Computed values

SmSI-type hafnium chloronitride
functional: r²SCAN+D4
remark: or more
heaviest principal electron mass: 50 m_e